First-principles data

CoNiAl3 in Imm2
functional: r2SCAN meta-GGA
computed VBM–CBM gap: 0.00 eV

HfTiSSe2Te in Pm, sheared by +6.75% between the [001] and [010] axes
functional: HSE06+D3(BJ)
remark: doubtful: the cells may differ in a second way, such as a distortion that only some of them made, so their differences needn't come from the stated change
computed VBM–CBM gap: 0.28 eV

Sc2Ge2O5 in P-3m1
functional: DFT (PBEsol)
computed VBM–CBM gap: 0.88 eV

Pd6Si in P4/mmm, at 6 GPa
functional: OFR2
computed VBM–CBM gap: 0.00 eV

KSbI4 in C2/m, +0.75% equibiaxial strain in (100)
functional: GW (G0W0 from HSE06)
computed VBM–CBM gap: 2.81 eV

NiCuAl in Imma
functional: HSEsol
computed VBM–CBM gap: 0.00 eV

TlAlW2O8 in P-3m1
functional: PBEsol0
computed VBM–CBM gap: 6.99 eV

C12H4I4O2S4 in P-1, at 1.5 GPa
functional: r²SCAN+D3(BJ)-ATM
computed VBM–CBM gap: 0.00 eV

RbAsBr4 in C2
functional: HSE06 hybrid DFT
computed VBM–CBM gap: 3.20 eV

Cs2YScO4 in P-3m1
functional: DD-PBE0
computed VBM–CBM gap: 4.51 eV

CrRh3 in Pm-3m, biaxially strained by +2% in the (001) plane, cell otherwise fixed
functional: r2SCAN meta-GGA
computed VBM–CBM gap: 0.00 eV

scandium monotelluride in P63/mmc, +0.75% equibiaxial strain in (10-10)
functional: HISS
computed VBM–CBM gap: 0.00 eV